## Ca₆Al₂O in C2/m
WC results
remark: doubtful: it includes the strain energy of another functional's geometry
ΔHf: -0.82 eV per atom

## Sr2BiTaO6 in C2/m
MACE-MPA-0 (machine-learned potential) results
ΔHf: -2.70 eV per atom

## AlN in P63/mmc
PBEsol+D3(BJ) results
remark: doubtful: it includes the strain energy of another functional's geometry
ΔHf: -1.34 eV per atom
observed: AlN (P63mc): formation enthalpy = -318 kJ/mol, or -1.648 eV/atom (298.15 K)

## YIn2Ga2 in I4/mmm
HSE results
ΔHf: -0.15 eV per atom

## Lu₃AgO₆ in P2/m
MACE-MPA-0 (machine-learned potential) results
ΔHf: -2.86 eV per atom

## RhAg₄ in I4/m
HSE results
ΔHf: 0.15 eV per atom

## Nb₄N₃ in R3̄m
r2SCAN+SOC results
remark: doubtful: it includes the strain energy of another functional's geometry
ΔHf: -1.01 eV per atom

## LiCuGa₂O₄ in P6̄m2
r²SCAN results
ΔHf: -1.74 eV per atom

## CaZnGe in P6₃/mmc
PET-OMAD-S (machine-learned potential) results
ΔHf: -0.56 eV per atom

## SrAgZnGa in R3m
r²SCAN results
ΔHf: -0.29 eV per atom

## CaGeSi in Imma
GGA-PBEsol results
ΔHf: -0.35 eV per atom

## In₃GaAlN₅ in Cm
GGA-PBEsol results
ΔHf: -0.36 eV per atom

## Mg₄SSeTe₂ in P3m1
HSE results
ΔHf: -1.23 eV per atom

## Li₂BrClF₈ in P4̄
GGA-PBEsol results
ΔHf: -1.56 eV per atom

## Ca₄ZnHg₃As₄ in P1
HSE results
ΔHf: -0.79 eV per atom

## Zr4CN2O in P2/m
TM results
remark: doubtful: it includes the strain energy of another functional's geometry
ΔHf: -1.90 eV per atom

## CdZn₅Se₆ in R3m
HSE results
remark: doubtful: it includes the strain energy of another functional's geometry
ΔHf: -0.84 eV per atom

## HfTiAsP in P-6m2
rVV10 results
remark: doubtful: it includes the strain energy of another functional's geometry
ΔHf: -1.05 eV per atom

## Ti₃NbC₂N₂ in Pmm2
r2SCAN-L results
remark: doubtful: it includes the strain energy of another functional's geometry
ΔHf: -0.88 eV per atom

## ordered Ta₀.₅Nb₀.₅Mo₄ in P1̄
BEEF-vdW results
ΔHf: -0.09 eV per atom

## ScPdP in F4̄3m
mBEEF results
ΔHf: -1.10 eV per atom

## HfAuAl in P63/mmc
GGA-PBEsol results
ΔHf: -0.57 eV per atom

## Fr3CsCuBr3 in Amm2
r²SCAN results
ΔHf: -1.38 eV per atom

## Li3Ag2AuAt6 in P31m
r²SCAN results
ΔHf: -0.82 eV per atom

## VWRuC in P6̄m2
SCAN results
ΔHf: -0.22 eV per atom

## Ca₆SnSe₂S₆ in Fm3̄m
rev-vdW-DF2 results
ΔHf: -1.89 eV per atom

## ZrTiV₂N₄ in Pmmm
r²SCAN results
ΔHf: -1.47 eV per atom

## RbKCdS₂ in I4̄m2
PBEsol+D3(BJ) results
remark: doubtful: it includes the strain energy of another functional's geometry
ΔHf: -0.81 eV per atom

## TiZr₂N in Immm
optPBE-vdW results
ΔHf: -0.99 eV per atom

## Cu₂TeBr₆ in R3̄
PBEsol+D3(BJ) results
ΔHf: -0.53 eV per atom

## BaNi₂Cd in R3̄m
HSE results
ΔHf: -0.03 eV per atom

## BaPd₂Pt₂Ag in Imm2
SevenNet-0 (machine-learned potential) results
ΔHf: -0.35 eV per atom